Computed values

- W4TiB6 in Cmmm, #65: r2SCAN Im ε_inter at ħω = 3 eV 14, Im ε_inter at ħω = 5 eV 12
- SnGa3Rh2Ca2 in Cm, #8: r2SCAN Im ε_inter at ħω = 3 eV 9.8, Im ε_inter at ħω = 5 eV 6.0
- Nb4TaTi3 in Immm, #71: r2SCAN Im ε_inter at ħω = 3 eV 16, Im ε_inter at ħω = 5 eV 14
- BaSrAuSi3 in Fmmm: r2SCAN Im ε_inter at ħω = 0.5 eV 12, Im ε_inter at ħω = 0.75 eV 18, Im ε_inter at ħω = 1 eV 22, Im ε_inter at ħω = 1.25 eV 10, Im ε_inter at ħω = 1.5 eV 11, Im ε_inter at ħω = 2 eV 16
- Nb3PbS6 in P63/mcm, #193: r2SCAN Im ε_inter at ħω = 3 eV 8.7, Im ε_inter at ħω = 5 eV 14
- Al8Co4Mg in I4/mmm, #139: r2SCAN Im ε_inter at ħω = 3 eV 16, Im ε_inter at ħω = 5 eV 12
- Pt2Sc2GeSi3 in Cm, #8: r2SCAN Im ε_inter at ħω = 3 eV 17, Im ε_inter at ħω = 5 eV 11
- Y3SeS2 in P-3m1: r2SCAN Im ε_inter at ħω = 0.5 eV 62, Im ε_inter at ħω = 0.75 eV 15, Im ε_inter at ħω = 1 eV 6.7, Im ε_inter at ħω = 1.25 eV 4.2, Im ε_inter at ħω = 1.5 eV 2.9, Im ε_inter at ħω = 2 eV 1.9